formula, space group, functional, remark, result
Mn₂CoSi, "Pmmm, orthorhombic", r²SCAN, -, interband contribution to ε2 at 3 eV 18; interband contribution to ε2 at 5 eV 9.5
Cs₂TiSeS₂, "Cmcm, orthorhombic", r²SCAN+rVV10, -, S quadrupolar coupling magnitude 3.10 MHz; highest-frequency S NQR line 1.75 MHz
caesium hexafluoroantimonate (CsSbF₆), "R3̄m, rhombohedral", r²SCAN + spin-orbit coupling, -, hole-band spin splitting 0.00 meV; linear spin-splitting coefficient for holes 0.00 eV Å; spin-orbit-induced spin splitting in the conduction band 0.00 meV; SOC-induced spin-splitting parameter α (conduction band) 0.00 eV Å
CsKTcI₆, "P312, trigonal", r²SCAN+rVV10 shifted to the HSE06 gap, -, refractive index extrapolated to infinite wavelength 2.05; electronic contribution to the dielectric constant 4.19; refractive index at a wavelength of 589 nm 2.39; zero-frequency electronic birefringence Δn(0) 0.037; birefringence (λ = 589 nm) 0.188; energy at which direct absorption first reaches 1 per micrometre 2.26 eV
Sc₂CoAs, "P2₁/m, monoclinic", r²SCAN, -, magnetization M 0.0 Bohr magnetons per atom
C₂O₂Cl₂, "Pbca, orthorhombic", r²SCAN + spin-orbit coupling, -, r2SCAN+SOC band gap 2.97 eV
V(BF₄)F, "C2/c, monoclinic", r²SCAN+U, -, main component Vzz of the EFG tensor at V -7.93 ×10²¹ V/m²; (Vxx − Vyy)/Vzz at the V site 0.05; V quadrupolar coupling magnitude 9.97 MHz; highest-frequency V NQR line 2.14 MHz; main component Vzz of the EFG tensor at B 0.049 ×10²¹ V/m²; (Vxx − Vyy)/Vzz at the B site 0.31
Er2RuIn, P4/mmm, r²SCAN, -, average imaginary part of the interband relative permittivity (800–2500 nm) 22
YPt₄, "Imma, orthorhombic", r²SCAN, -, formation energy from the elements -0.8 eV/atom
SrMg4In8, I4/mmm, r²SCAN, "metallic, and in good metals electrons carry most of the heat", Pugh's ductility index (B/G) 3.07; longitudinal wave velocity 3.29 km/s; transverse elastic wave velocity vt 1.57 km/s; mean sound velocity vm 1.76 km/s; Debye temperature (ΘD) 179 K; minimum lattice thermal conductivity κ_min 0.42 W m-1 K-1
Mg5Pd, P-62m, r²SCAN, -, average imaginary part of the interband relative permittivity (800–2500 nm) 25
TlHgPuCl₆, "P3̄1c, trigonal", r²SCAN+U, -, average partial charge on thallium by Bader partitioning 0.81 e; average partial charge on mercury by Bader partitioning 0.97 e; average partial charge on plutonium by Bader partitioning 2.08 e; average partial charge on chlorine by Bader partitioning -0.64 e
Ba3SnO, Imma, r²SCAN+rVV10, -, ε′(633 nm) 6.9; ε2 at 633 nm 12
Li₂CdGeO₄, "Pmn2₁, orthorhombic", r²SCAN, -, shear modulus μ 37.2 GPa; E-modulus 97.2 GPa; Poisson's ratio ν 0.31; density ρ 4.70 g/cc; bulk modulus 78.2 GPa; universal anisotropy factor AU 0.44
CsUVBr₆, "P312, trigonal", HSE06, -, highest U on-site moment magnitude within atom-centered spheres 2.78 μ_B; highest V on-site moment magnitude within atom-centered spheres 2.60 μ_B
C8H10Ag2N6O4S, C2/c, r²SCAN+rVV10, -, average partial charge on silver by Bader partitioning 0.64 e; average partial charge on carbon by Bader partitioning 0.67 e; average partial charge on oxygen by Bader partitioning -1.42 e; average partial charge on nitrogen by Bader partitioning -1.29 e; average partial charge on hydrogen by Bader partitioning 0.27 e; average partial charge on sulfur by Bader partitioning 4.04 e
RbMnF4·H2O, C2/c, r²SCAN+U, -, average Bader volume of Rb 25.3 Å^3; average Bader volume of Mn 7.7 Å^3; average Bader volume of O 17.7 Å^3; average Bader volume of H 1.7 Å^3; average Bader volume of F 15.0 Å^3
YScAg₂, "P4/mmm, tetragonal", r²SCAN, -, ε′(633 nm) -3.7; ε2 at 633 nm 7.3
TiRhAs, "P6̄2m, hexagonal", r²SCAN, -, bare plasma frequency ωpl 1.66 eV; square root of the mean-square Fermi velocity 1.97 ×10⁵ m/s; ρ0λ product 37.1 ×10⁻¹⁶ Ω m²; smallest principal plasma frequency 1.61 eV; maximum plasma frequency 1.77 eV; ρ × λ (best axis) 32.8 ×10⁻¹⁶ Ω m²
Ni₃Zn₃Ge, "R3̄m, rhombohedral", r²SCAN, -, number of electrons in occupied 3d states per Ni atom 9.0; barycentre of the filled part of the Ni 3d band referenced to the Fermi energy -2.12 eV; number of electrons in occupied 3d states per Zn atom 10; barycentre of the filled part of the Zn 3d band referenced to the Fermi energy -7.57 eV; number of electrons in occupied 4s states per Ge atom 1.6; barycentre of the filled part of the Ge 4s band referenced to the Fermi energy -9.57 eV
magnesium carbodiimide (MgCN₂), "R3̄m, rhombohedral", GW (G0W0@r²SCAN), -, calculated electronic band gap 6.7 eV
Sc₂Mg₂Cu₂AgZn, "P4̄m2, tetragonal", r²SCAN, -, number of electrons in occupied 3d states per Zn atom 10; barycentre of the filled part of the Zn 3d band referenced to the Fermi energy -7.40 eV
K₂SiO₂(OH)₂·5H₂O, "P2₁, monoclinic", r²SCAN+rVV10, -, conduction-band mass along the layers 0.51 m_0; conduction-band density-of-states effective mass 0.51 m_0; CB effective density of states at 300 K 9.2e+18 per cm³; energy separation to the next conduction band 1.04 eV; hole mass 12 m_0; in-plane hole effective mass 24 m_0
K₃Pa₂NpN₆, "C2/m, monoclinic", r²SCAN, -, formation energy from the elements -1.3 eV/atom